Computed values

Rh(001) on a Ca-terminated CaZrO₃(010) substrate / r2SCAN+rVV10 / film–substrate separation: 2.29 angstrom
Ir(111) on a CaWO₄(001) substrate / r2SCAN+rVV10 / film–substrate separation: 2.28 angstrom
Ni(001) on Li2SiO3(100) (lithium metasilicate structure) / r2SCAN+rVV10 / film–substrate separation: 2.05 angstrom
Rh(111) on YF3(010) (β-YF3 structure) / r2SCAN+rVV10 / film–substrate separation: 2.63 angstrom
Ta(110) on a Ta₂O₅(100) substrate / r2SCAN+rVV10 / film–substrate separation: 1.58 angstrom
Ag(001) on a LiCl(001) substrate / r2SCAN+rVV10 / film–substrate separation: 3.08 angstrom
Pd(111) on a La₂SiO₅(1̄01) substrate / r2SCAN+rVV10 / film–substrate separation: 1.97 angstrom
Re(0001) on a baddeleyite-type HfO₂(001) substrate / r2SCAN+rVV10 / film–substrate separation: 1.46 angstrom